Relaxed structures from a DFT study of interstitial Ca at the perfect screw dislocation in Si (Fd-3m)

They can include metastable forms and reference structures, such as a clean host or a free molecule. Learned potentials proposed many of the starting structures, and made any amorphous part.

The defect in the dipole's cell (CaSi576, charge -2), relaxed in r2SCAN:
577
Lattice="20.3435 -18.8596 1.9249 19.8426 18.8596 -1.9245 0 0 15.3992" pbc="T T T"
Si 28.889 9.814 -0.968
Si 13.287 8.961 -0.688
Si 26.657 9.067 -0.743
Si 13.28 6.606 -0.622
Si 15.508 9.765 -0.553
Si 24.415 13.016 -0.593
Si 17.767 5.87 -0.461
Si 24.442 5.92 -0.537
Si 19.984 6.679 -0.455
Si 19.978 9.035 -0.499
Si 22.199 9.842 -0.546
Si 15.512 12.122 -0.524
Si 22.196 12.201 -0.496
Si 17.73 12.928 -0.451
Si 17.794 3.517 -0.318
Si 17.71 15.283 -0.321
Si 19.92 16.104 -0.302
Si 15.734 0.36 -0.023
Si 22.322 0.412 -0.023
Si 39.059 0.385 0.009
Si 19.854 18.455 -0.049
Si 13.569 -0.454 0.051
Si 5.598 0.447 0.078
Si 24.651 -3.496 0.399
Si 13.503 -2.812 0.362
Si 5.481 2.79 0.36
Si 34.526 3.47 0.375
Si 26.875 -2.69 0.533
Si 32.303 2.652 0.463
Si 11.317 -3.7 0.644
Si 7.713 3.511 0.61
Si 11.305 -6.019 0.714
Si 7.707 5.886 0.704
Si 29.142 -6.663 0.843
Si 30.008 6.66 0.825
Si 29.144 -9.031 0.923
Si 30.017 9.021 0.909
Si 9.053 -6.687 1.034
Si 9.925 9.016 0.971
Si 9.923 6.651 1.053
Si 31.36 -5.896 1.177
Si 27.779 3.605 1.178
Si 27.771 5.95 1.154
Si 12.161 9.761 1.189
Si 25.54 9.868 1.214
Si 31.355 -3.512 1.267
Si 14.412 5.839 1.345
Si 25.544 12.225 1.282
Si 6.769 -2.661 1.367
Si 12.203 2.68 1.353
Si 16.635 6.639 1.437
Si 23.322 6.705 1.394
Si 16.633 8.995 1.385
Si 23.32 9.063 1.361
Si 18.853 9.801 1.424
Si 14.387 12.905 1.386
Si 4.55 -3.482 1.486
Si 33.595 -2.823 1.514
Si 25.584 2.783 1.53
Si 14.425 3.483 1.494
Si 21.104 5.901 1.476
Si 18.848 12.156 1.465
Si 21.064 12.966 1.451
Si 10.284 -0.549 1.603
Si 18.919 2.732 1.639
Si 21.131 3.545 1.613
Si 21.039 15.32 1.592
Si 33.471 -0.483 1.797
Si 2.199 0.421 1.902
Si 12.403 0.355 1.884
Si 18.986 0.382 1.912
Si 25.641 0.437 1.9
Ca 30.415 0.418 1.915
Si 35.692 0.366 1.913
Si 16.78 -0.434 1.959
Si 23.435 -0.369 1.957
Si 6.676 -0.337 2.025
Si 19.153 -16.123 2.178
Si 21.363 -15.303 2.2
Si 21.294 -3.532 2.218
Si 16.832 -2.786 2.19
Si 21.341 -12.948 2.333
Si 19.091 -6.697 2.34
Si 14.619 -3.59 2.291
Si 23.512 -2.717 2.272
Si 35.647 2.707 2.26
Si 4.355 3.579 2.285
Si 16.872 -12.22 2.371
Si 23.561 -12.143 2.41
Si 16.87 -9.861 2.422
Si 23.564 -9.784 2.442
Si 19.093 -9.054 2.381
Si 14.629 -5.945 2.42
Si 21.312 -5.888 2.353
Si 14.645 -13.024 2.455
Si 25.791 -6.617 2.518
Si 10.155 -2.771 2.511
Si 12.408 -9.093 2.616
Si 25.786 -8.976 2.58
Si 12.413 -6.744 2.627
Si 28.038 -3.462 2.599
Si 31.157 3.497 2.562
Si 28.028 -5.842 2.708
Si 8.812 2.867 2.656
Si 31.136 5.864 2.691
Si 8.709 0.561 2.93
Si 28.89 9.827 2.886
Si 7.936 -5.865 3.023
Si 11.059 5.848 3.045
Si 32.511 -6.745 3.099
Si 7.947 -3.497 3.146
Si 28.9 2.854 3.088
Si 26.648 6.742 3.104
Si 26.653 9.089 3.108
Si 30.254 -2.739 3.228
Si 11.061 3.482 3.188
Si 13.286 6.628 3.228
Si 13.284 8.988 3.158
Si 24.412 13.003 3.25
Si 24.438 5.93 3.314
Si 19.975 9.029 3.348
Si 15.51 9.772 3.293
Si 22.195 9.837 3.301
Si 15.509 12.128 3.321
Si 22.192 12.194 3.35
Si 34.722 -3.6 3.439
Si 17.759 5.864 3.385
Si 19.978 6.673 3.391
Si 17.727 12.934 3.396
Si 36.934 -2.791 3.543
Si 3.403 -2.716 3.468
Si 15.565 2.695 3.476
Si 17.782 3.508 3.526
Si 24.461 3.573 3.452
Si 17.708 15.29 3.529
Si 19.918 16.106 3.55
Si 22.248 2.767 3.561
Si 3.247 -0.376 3.814
Si 36.877 -0.438 3.78
Si 15.606 0.354 3.833
Si 22.304 0.416 3.837
Si 39.084 0.385 3.827
Si 19.843 18.456 3.818
Si 13.38 -0.46 3.931
Si 20.111 -0.403 3.857
Si 26.746 -0.324 3.92
Si 5.41 0.442 3.894
Si 32.527 0.339 3.952
Si 22.488 -16.09 4.1
Si 18.025 -15.345 4.135
Si 17.954 -3.57 4.129
Si 20.166 -2.755 4.109
Si 13.49 -2.804 4.21
Si 5.467 2.799 4.209
Si 34.524 3.485 4.246
Si 17.996 -12.988 4.276
Si 24.682 -12.927 4.337
Si 20.218 -12.179 4.267
Si 20.216 -9.822 4.309
Si 15.753 -6.727 4.333
Si 22.438 -6.657 4.304
Si 17.971 -5.925 4.259
Si 24.649 -3.484 4.264
Si 13.531 -12.244 4.432
Si 15.752 -9.085 4.364
Si 22.44 -9.016 4.353
Si 24.662 -5.849 4.405
Si 26.874 -2.671 4.415
Si 28.69 0.892 4.398
Si 32.304 2.68 4.398
Si 26.907 -12.148 4.508
Si 13.532 -9.888 4.497
Si 26.911 -9.793 4.52
Si 11.258 -3.525 4.458
Si 30.43 -0.63 4.526
Si 7.653 3.684 4.495
Si 11.264 -5.9 4.551
Si 7.667 6.003 4.569
Si 29.15 -6.682 4.692
Si 29.999 6.658 4.687
Si 29.142 -9.043 4.767
Si 9.931 9.023 4.821
Si 30.016 9.018 4.755
Si 9.049 -6.67 4.89
Si 9.92 6.664 4.897
Si 31.405 -6.02 5.012
Si 27.751 5.977 5.007
Si 31.424 -3.696 5.104
Si 27.782 3.626 5.098
Si 12.166 9.76 5.06
Si 25.532 9.872 5.068
Si 25.532 12.225 5.138
Si 6.776 -2.693 5.186
Si 12.212 2.649 5.229
Si 14.409 5.829 5.191
Si 23.315 6.71 5.244
Si 16.632 8.993 5.231
Si 23.314 9.066 5.211
Si 14.398 12.894 5.246
Si 4.555 -3.501 5.326
Si 14.431 3.467 5.347
Si 21.098 5.904 5.325
Si 16.632 6.635 5.286
Si 18.853 9.802 5.271
Si 18.852 12.158 5.31
Si 21.07 12.97 5.299
Si 33.619 -2.831 5.381
Si 25.576 2.788 5.384
Si 21.049 15.326 5.438
Si 8.69 0.535 5.452
Si 18.907 2.734 5.484
Si 21.118 3.549 5.461
Si 33.715 -0.486 5.747
Si 6.572 -0.371 5.729
Si 18.973 0.383 5.733
Si 16.782 -0.435 5.759
Si 23.375 -0.373 5.821
Si 2.202 0.419 5.795
Si 25.563 0.438 5.761
Si 35.863 0.363 5.774
Si 12.297 0.323 5.875
Si 19.157 -16.126 6.023
Si 21.369 -15.313 6.046
Si 16.826 -2.785 6.029
Si 14.615 -3.593 6.136
Si 21.283 -3.536 6.071
Si 23.495 -2.719 6.129
Si 35.674 2.701 6.107
Si 4.352 3.576 6.141
Si 21.344 -12.957 6.18
Si 16.874 -12.215 6.226
Si 19.092 -9.053 6.234
Si 19.087 -6.698 6.194
Si 21.306 -5.891 6.206
Si 14.65 -13.018 6.324
Si 23.564 -12.155 6.258
Si 16.87 -9.857 6.276
Si 23.559 -9.801 6.291
Si 14.629 -5.948 6.261
Si 12.403 -9.086 6.439
Si 25.788 -9.023 6.425
Si 12.406 -6.729 6.429
Si 25.784 -6.663 6.365
Si 28.013 -3.534 6.442
Si 8.818 2.756 6.363
Si 31.095 3.446 6.404
Si 10.162 -2.88 6.502
Si 31.11 5.822 6.547
Si 28.013 -5.894 6.559
Si 28.886 9.82 6.733
Si 10.265 -0.574 6.781
Si 7.918 -5.862 6.88
Si 30.453 -0.703 6.925
Si 28.886 2.638 6.91
Si 11.043 5.842 6.888
Si 32.519 -6.749 6.99
Si 7.915 -3.498 7.023
Si 30.275 -3 7.003
Si 11.028 3.474 7.009
Si 26.635 6.757 6.957
Si 13.29 8.956 7.009
Si 26.646 9.096 6.963
Si 13.282 6.602 7.075
Si 15.512 9.758 7.145
Si 24.414 13.018 7.106
Si 17.763 5.872 7.236
Si 24.429 5.934 7.163
Si 19.98 6.682 7.242
Si 19.975 9.038 7.199
Si 22.196 9.845 7.153
Si 15.519 12.113 7.174
Si 22.194 12.203 7.203
Si 17.734 12.924 7.248
Si 34.738 -3.615 7.3
Si 3.421 -2.714 7.31
Si 15.578 2.704 7.334
Si 24.445 3.579 7.299
Si 36.943 -2.793 7.402
Si 22.231 2.769 7.407
Si 17.788 3.519 7.379
Si 17.719 15.279 7.379
Si 19.927 16.102 7.398
Si 32.475 0.304 7.627
Si 13.566 -0.452 7.747
Si 3.374 -0.373 7.672
Si 20.047 -0.405 7.711
Si 26.654 -0.39 7.74
Si 36.917 -0.444 7.677
Si 15.73 0.362 7.671
Si 22.237 0.419 7.686
Si 39.093 0.386 7.7
Si 19.868 18.453 7.652
Si 5.597 0.445 7.776
Si 22.484 -16.089 7.959
Si 18.039 -15.339 7.984
Si 17.939 -3.569 7.978
Si 20.149 -2.757 7.959
Si 28.786 0.495 8.04
Si 18.006 -12.985 8.125
Si 20.224 -12.18 8.114
Si 17.959 -5.925 8.109
Si 24.635 -3.515 8.106
Si 13.502 -2.81 8.06
Si 5.48 2.788 8.059
Si 34.514 3.467 8.082
Si 24.683 -12.93 8.196
Si 20.217 -9.825 8.157
Si 15.741 -9.088 8.215
Si 22.438 -9.023 8.201
Si 15.739 -6.73 8.184
Si 22.433 -6.668 8.152
Si 24.656 -5.872 8.248
Si 32.293 2.639 8.196
Si 13.501 -12.243 8.284
Si 13.511 -9.875 8.344
Si 11.317 -3.698 8.343
Si 26.855 -2.712 8.257
Si 7.713 3.507 8.311
Si 26.9 -12.137 8.406
Si 26.907 -9.788 8.399
Si 11.304 -6.017 8.414
Si 7.706 5.88 8.405
Si 29.154 -6.693 8.549
Si 30.002 6.663 8.529
Si 29.145 -9.052 8.624
Si 30.014 9.023 8.608
Si 9.052 -6.683 8.733
Si 9.928 9.003 8.675
Si 27.77 3.637 8.842
Si 27.758 5.971 8.834
Si 9.923 6.642 8.755
Si 31.392 -5.985 8.894
Si 12.171 9.728 8.902
Si 25.533 9.881 8.921
Si 31.406 -3.64 8.994
Si 14.412 5.841 9.048
Si 25.54 12.235 8.987
Si 6.768 -2.66 9.066
Si 12.202 2.681 9.054
Si 16.635 6.638 9.139
Si 23.314 6.712 9.097
Si 16.633 8.993 9.087
Si 23.315 9.07 9.063
Si 18.852 9.8 9.127
Si 14.399 12.884 9.09
Si 4.548 -3.481 9.185
Si 33.615 -2.834 9.226
Si 25.577 2.79 9.219
Si 14.425 3.484 9.196
Si 21.096 5.908 9.177
Si 18.848 12.155 9.168
Si 21.065 12.965 9.154
Si 10.284 -0.547 9.303
Si 18.907 2.735 9.339
Si 21.116 3.553 9.313
Si 21.039 15.319 9.296
Si 33.58 -0.484 9.522
Si 23.338 -0.382 9.638
Si 2.209 0.419 9.602
Si 12.404 0.356 9.585
Si 18.953 0.385 9.618
Si 25.511 0.432 9.578
Si 35.772 0.354 9.606
Si 16.758 -0.434 9.661
Si 6.673 -0.337 9.726
Si 19.161 -16.123 9.877
Si 21.368 -15.303 9.899
Si 21.275 -3.542 9.916
Si 16.826 -2.787 9.89
Si 21.343 -12.949 10.032
Si 19.084 -6.702 10.04
Si 14.615 -3.591 9.991
Si 23.486 -2.726 9.967
Si 35.661 2.699 9.952
Si 4.356 3.578 9.986
Si 16.872 -12.222 10.071
Si 23.561 -12.147 10.109
Si 16.868 -9.864 10.122
Si 23.562 -9.79 10.141
Si 19.09 -9.058 10.081
Si 14.626 -5.946 10.12
Si 21.303 -5.896 10.052
Si 14.647 -13.029 10.157
Si 25.791 -6.633 10.216
Si 10.155 -2.769 10.211
Si 31.147 3.48 10.232
Si 12.405 -9.094 10.316
Si 25.784 -8.988 10.279
Si 12.412 -6.744 10.325
Si 28.045 -3.503 10.285
Si 28.03 -5.871 10.405
Si 8.811 2.866 10.358
Si 31.143 5.847 10.38
Si 28.802 0.539 10.525
Si 8.707 0.56 10.631
Si 28.889 9.831 10.584
Si 7.934 -5.861 10.723
Si 28.896 2.863 10.72
Si 11.059 5.845 10.75
Si 32.531 -6.79 10.822
Si 7.947 -3.494 10.846
Si 26.646 6.743 10.796
Si 26.652 9.092 10.809
Si 30.281 -2.829 10.877
Si 11.06 3.479 10.891
Si 13.287 6.621 10.938
Si 13.286 8.979 10.875
Si 24.436 5.929 11.012
Si 15.512 9.766 10.999
Si 22.194 9.837 11.006
Si 15.513 12.12 11.029
Si 24.412 13.005 10.956
Si 34.741 -3.623 11.138
Si 24.45 3.571 11.138
Si 17.759 5.864 11.089
Si 19.977 6.674 11.097
Si 19.974 9.03 11.052
Si 22.192 12.195 11.054
Si 17.728 12.932 11.102
Si 36.946 -2.798 11.245
Si 3.403 -2.716 11.171
Si 15.564 2.696 11.18
Si 17.781 3.509 11.231
Si 17.708 15.288 11.236
Si 22.237 2.768 11.254
Si 19.916 16.106 11.255
Si 3.245 -0.377 11.52
Si 36.914 -0.444 11.485
Si 26.774 -0.339 11.463
Si 15.603 0.355 11.542
Si 22.262 0.418 11.53
Si 32.561 0.363 11.498
Si 39.108 0.384 11.533
Si 19.839 18.455 11.533
Si 13.378 -0.459 11.636
Si 20.081 -0.406 11.557
Si 5.408 0.442 11.598
Si 30.471 -0.604 11.678
Si 22.491 -16.091 11.801
Si 18.032 -15.343 11.833
Si 17.948 -3.572 11.83
Si 20.158 -2.757 11.81
Si 24.643 -3.488 11.947
Si 13.491 -2.803 11.911
Si 5.466 2.799 11.911
Si 34.529 3.49 11.933
Si 18.002 -12.987 11.974
Si 24.682 -12.929 12.037
Si 20.221 -12.178 11.966
Si 20.217 -9.821 12.008
Si 15.751 -6.727 12.032
Si 22.438 -6.658 12.001
Si 17.969 -5.926 11.959
Si 13.53 -12.242 12.127
Si 15.751 -9.084 12.063
Si 22.44 -9.017 12.051
Si 24.662 -5.851 12.098
Si 26.866 -2.67 12.068
Si 32.315 2.678 12.054
Si 26.906 -12.152 12.209
Si 13.533 -9.888 12.195
Si 26.91 -9.798 12.221
Si 11.264 -5.899 12.25
Si 11.258 -3.525 12.158
Si 7.653 3.684 12.197
Si 7.667 6.004 12.271
Si 29.151 -6.694 12.393
Si 30.014 6.661 12.366
Si 30.018 9.021 12.45
Si 29.141 -9.052 12.468
Si 9.929 9.026 12.526
Si 9.048 -6.667 12.589
Si 9.919 6.666 12.601
Si 31.407 -6.038 12.716
Si 27.776 3.608 12.703
Si 27.775 5.95 12.672
Si 31.415 -3.719 12.783
Si 12.161 9.77 12.77
Si 25.535 9.864 12.772
Si 25.535 12.22 12.841
Si 6.776 -2.692 12.887
Si 12.213 2.648 12.932
Si 14.411 5.826 12.899
Si 23.321 6.703 12.947
Si 16.633 8.992 12.938
Si 23.317 9.061 12.914
Si 14.391 12.898 12.945
Si 4.555 -3.5 13.03
Si 21.102 5.901 13.028
Si 16.633 6.634 12.991
Si 18.853 9.801 12.976
Si 18.853 12.158 13.015
Si 21.071 12.971 13.002
Si 33.61 -2.851 13.058
Si 25.58 2.787 13.06
Si 14.433 3.465 13.053
Si 21.048 15.327 13.141
Si 8.691 0.534 13.153
Si 18.913 2.733 13.188
Si 21.125 3.546 13.164
Si 33.704 -0.496 13.326
Si 6.572 -0.37 13.431
Si 18.983 0.382 13.448
Si 25.628 0.432 13.37
Si 16.788 -0.435 13.468
Si 23.417 -0.367 13.457
Si 2.2 0.419 13.504
Si 35.851 0.356 13.456
Si 12.297 0.323 13.58
Si 19.163 -16.126 13.722
Si 21.373 -15.31 13.746
Si 16.828 -2.785 13.733
Si 14.616 -3.592 13.837
Si 21.291 -3.53 13.767
Si 23.505 -2.71 13.815
Si 35.673 2.697 13.794
Si 4.352 3.579 13.842
Si 21.347 -12.955 13.88
Si 16.879 -12.21 13.923
Si 19.096 -9.049 13.933
Si 19.091 -6.693 13.893
Si 21.311 -5.886 13.903
Si 14.659 -13.013 14.015
Si 23.566 -12.151 13.959
Si 16.874 -9.853 13.974
Si 23.562 -9.796 13.99
Si 14.63 -5.946 13.961
Si 12.405 -9.084 14.136
Si 25.79 -9.015 14.123
Si 12.407 -6.728 14.127
Si 25.788 -6.653 14.059
Si 28.013 -3.506 14.102
Si 30.371 -0.577 14.116
Si 8.818 2.756 14.064
Si 31.127 3.49 14.075
Si 28.014 -5.871 14.245
Si 10.163 -2.881 14.203
Si 31.134 5.854 14.231
Si 10.264 -0.575 14.483
Si 7.919 -5.864 14.581
Si 30.253 -2.86 14.606
Si 28.884 2.829 14.584
Si 11.042 5.843 14.589
Si 26.658 6.714 14.648
Si 32.508 -6.734 14.703
Si 7.916 -3.499 14.724
Si 11.028 3.476 14.71
Si 34.723 -3.61 14.989
Si 3.42 -2.712 15.013
Si 15.583 2.7 15.036
Si 24.465 3.563 14.993
Si 36.928 -2.791 15.104
Si 28.714 0.607 15.125
Si 22.251 2.762 15.106
Si 32.436 0.309 15.162
Si 3.374 -0.371 15.376
Si 20.106 -0.401 15.41
Si 26.663 -0.377 15.373
Si 36.868 -0.442 15.383
Si 22.484 -16.087 15.661
Si 18.038 -15.339 15.68
Si 17.951 -3.563 15.678
Si 20.165 -2.753 15.66
Si 18.006 -12.984 15.823
Si 20.225 -12.177 15.813
Si 17.967 -5.919 15.809
Si 24.684 -12.925 15.896
Si 20.22 -9.821 15.857
Si 15.749 -9.078 15.914
Si 22.442 -9.016 15.9
Si 15.747 -6.722 15.884
Si 22.44 -6.659 15.851
Si 24.663 -5.857 15.943
Si 13.52 -12.223 15.975
Si 13.521 -9.86 16.042
Si 26.901 -12.128 16.107
Si 26.908 -9.776 16.098
